Calculated properties

CdSiCS [P3m1], -1% uniaxial strain along [0001] | HSE | calculated band-gap energy 1.67 eV